{"formula": "KCu(CO3)F", "sg": "Pmc2_1", "xc": "r²SCAN", "bulk over shear modulus": 2.52, "longitudinal sound speed [km/s]": 5.22, "transverse sound speed [km/s]": 2.66, "mean sound speed [km/s]": 2.98, "Debye temperature [K]": 379, "minimum lattice thermal conductivity [W/(m K)]": 1.1}
{"formula": "CrRh5", "sg": "Cmmm", "xc": "r²SCAN", "remark": "metallic, and in good metals electrons carry most of the heat", "bulk over shear modulus": 1.59, "longitudinal sound speed [km/s]": 6.21, "transverse sound speed [km/s]": 3.63, "mean sound speed [km/s]": 4.02, "Debye temperature [K]": 502, "minimum lattice thermal conductivity [W/(m K)]": 1.3}
{"formula": "YZrIr4", "sg": "F-43m", "xc": "r²SCAN", "remark": "metallic, and in good metals electrons carry most of the heat", "bulk over shear modulus": 2.13, "longitudinal sound speed [km/s]": 5.05, "transverse sound speed [km/s]": 2.71, "mean sound speed [km/s]": 3.03, "Debye temperature [K]": 349, "minimum lattice thermal conductivity [W/(m K)]": 0.87}
{"formula": "Rh2HfSn", "sg": "I4/mmm", "xc": "r²SCAN", "remark": "metallic, and in good metals electrons carry most of the heat", "bulk over shear modulus": 2.69, "longitudinal sound speed [km/s]": 4.85, "transverse sound speed [km/s]": 2.42, "mean sound speed [km/s]": 2.71, "Debye temperature [K]": 316, "minimum lattice thermal conductivity [W/(m K)]": 0.83}
{"formula": "C10H8I2N2O2Pb", "sg": "C2/c", "xc": "r2SCAN+rVV10", "bulk over shear modulus": 2.51, "longitudinal sound speed [km/s]": 2.53, "transverse sound speed [km/s]": 1.29, "mean sound speed [km/s]": 1.45, "Debye temperature [K]": 180, "minimum lattice thermal conductivity [W/(m K)]": 0.50}
{"formula": "Ti3NiPd3As4", "sg": "Pm", "xc": "r²SCAN", "remark": "metallic, and in good metals electrons carry most of the heat", "bulk over shear modulus": 2.66, "longitudinal sound speed [km/s]": 5.23, "transverse sound speed [km/s]": 2.62, "mean sound speed [km/s]": 2.94, "Debye temperature [K]": 346, "minimum lattice thermal conductivity [W/(m K)]": 0.91}
{"formula": "V2Se9", "sg": "C2/c", "xc": "r2SCAN+rVV10", "bulk over shear modulus": 2.49, "longitudinal sound speed [km/s]": 2.46, "transverse sound speed [km/s]": 1.26, "mean sound speed [km/s]": 1.41, "Debye temperature [K]": 144, "minimum lattice thermal conductivity [W/(m K)]": 0.33}
{"formula": "SrNiTi(PO4)3", "sg": "R3", "xc": "r2SCAN+U", "bulk over shear modulus": 1.03, "longitudinal sound speed [km/s]": 5.81, "transverse sound speed [km/s]": 3.78, "mean sound speed [km/s]": 4.15, "Debye temperature [K]": 532, "minimum lattice thermal conductivity [W/(m K)]": 1.4}
{"formula": "AgInSbS4", "sg": "Imma", "xc": "r²SCAN", "remark": "metallic, and in good metals electrons carry most of the heat", "bulk over shear modulus": 3.73, "longitudinal sound speed [km/s]": 4.34, "transverse sound speed [km/s]": 1.93, "mean sound speed [km/s]": 2.18, "Debye temperature [K]": 227, "minimum lattice thermal conductivity [W/(m K)]": 0.56}
{"formula": "Sc3Co4P4", "sg": "Immm", "xc": "r²SCAN", "remark": "metallic, and in good metals electrons carry most of the heat", "bulk over shear modulus": 1.41, "longitudinal sound speed [km/s]": 7.46, "transverse sound speed [km/s]": 4.51, "mean sound speed [km/s]": 4.98, "Debye temperature [K]": 629, "minimum lattice thermal conductivity [W/(m K)]": 1.7}
{"formula": "Ir3Zn2", "sg": "R-3m", "xc": "r²SCAN", "remark": "metallic, and in good metals electrons carry most of the heat", "bulk over shear modulus": 2.34, "longitudinal sound speed [km/s]": 4.88, "transverse sound speed [km/s]": 2.54, "mean sound speed [km/s]": 2.85, "Debye temperature [K]": 352, "minimum lattice thermal conductivity [W/(m K)]": 0.96}
{"formula": "SrGaO(BO3)", "sg": "Pccn", "xc": "r²SCAN", "bulk over shear modulus": 2.75, "longitudinal sound speed [km/s]": 5.30, "transverse sound speed [km/s]": 2.62, "mean sound speed [km/s]": 2.94, "Debye temperature [K]": 361, "minimum lattice thermal conductivity [W/(m K)]": 1.0}
{"formula": "BaCaSn2", "sg": "Cmcm", "xc": "r²SCAN", "remark": "metallic, and in good metals electrons carry most of the heat", "bulk over shear modulus": 1.52, "longitudinal sound speed [km/s]": 3.61, "transverse sound speed [km/s]": 2.14, "mean sound speed [km/s]": 2.37, "Debye temperature [K]": 217, "minimum lattice thermal conductivity [W/(m K)]": 0.42}
{"formula": "LaMg3As3", "sg": "R-3", "xc": "r2SCAN+rVV10", "bulk over shear modulus": 1.57, "longitudinal sound speed [km/s]": 5.11, "transverse sound speed [km/s]": 3.00, "mean sound speed [km/s]": 3.32, "Debye temperature [K]": 336, "minimum lattice thermal conductivity [W/(m K)]": 0.71}
{"formula": "GaPSe4", "sg": "P21/c", "xc": "r2SCAN+rVV10", "bulk over shear modulus": 2.16, "longitudinal sound speed [km/s]": 2.52, "transverse sound speed [km/s]": 1.35, "mean sound speed [km/s]": 1.51, "Debye temperature [K]": 151, "minimum lattice thermal conductivity [W/(m K)]": 0.33}
{"formula": "C4H10Cl2FeN2", "sg": "C2/c", "xc": "r2SCAN+rVV10", "bulk over shear modulus": 1.98, "longitudinal sound speed [km/s]": 4.51, "transverse sound speed [km/s]": 2.48, "mean sound speed [km/s]": 2.76, "Debye temperature [K]": 382, "minimum lattice thermal conductivity [W/(m K)]": 1.1}